intermetallic BaYZn₂Ga₂ (P3̄m1); DFT-LDA (remark: doubtful: it includes the strain energy of another functional's geometry); E_form: -0.50 eV/atom